| Formula | Symmetry | Theory | Photon energy for an interband contribution of 1 to the imaginary permittivity (light polarized along the best-conducting direction or polarization-averaged) [eV] | Lowest plasmon energy (best-conducting or mean polarization) [eV] |
|---|---|---|---|---|
| hexagonal hafnium triiodide | P6_3/mcm | r2SCAN+D4, for the best-conducting or the mean polarisation | 0.41 | 1.65 |